[HSE06 hybrid DFT] AgGa4AlSe8 (P-42m): formation energy = -0.71 eV/atom
[TASK] BeZn3O4 (P-4m2, #115): hole mass (harmonic mean over directions) = 0.875 m_e
[r2SCAN meta-GGA] Cs2HgF5 (P4/mmm, #123): volume = 23.3 Å³/atom
[DFT (PBEsol)] FrPbF3 (Pm-3m, #221): calculated band gap = 2.66 eV
[r²SCAN-L] K2PdS2 (Cmc21, #36): volume = 24.9 Å³/atom
[r2SCAN meta-GGA] ordered Na0.5Li1.5S (P-4m2, #115): volume = 17.4 Å³/atom
[PET-OMat-S+D3(BJ) (machine-learned potential)] H2InBr5 (P1, #1): volume = 28.8 Å³/atom
[DFT (PBEsol)] TiRh2Ge2 (I4/mmm, #139), +3% biaxial strain in the (001) plane: lowest optical phonon at the zone centre (negative if imaginary) = 47.17 cm⁻¹
[HSE06 hybrid DFT] stannite-type Cu2HgSiTe4, +3% biaxial strain in the (110) plane: calculated band gap = 0.50 eV
[r2SCAN meta-GGA] MoPd4 (R-3m, #166) (remark: without LO-TO splitting): highest zone-center phonon frequency = 240 cm-1
[EAM (force field)] W2AuPd3 (Pmm2, #25): volume = 16.5 Å³/atom
[HSE06 hybrid DFT] ScGe (Cmcm): volume = 19.0 Å³/atom
[HSE06 hybrid DFT] CdGa2Te2Se2 (C2, #5): formation energy = -0.61 eV/atom
[MACE-MPA-0 (machine-learned potential)] LaIr2 (Fd-3m): lowest optical phonon at the zone centre (negative if imaginary) = 69.67 cm⁻¹
[DFT (PBEsol)] stannite-type Cu2HgSnS4, -1.5% biaxial strain in the (001) plane: lowest optical phonon at the zone centre (negative if imaginary) = 45.13 cm⁻¹
[r2SCAN meta-GGA] Be (P63/mmc, #194), +1.8% shear strain between [0001] and [11-20]: phonon-limited resistivity at 300 K = 3.3 μΩ cm; vs experimental value: unstrained Be (α hcp, P63/mmc): resistivity 4 μΩ cm (293 K)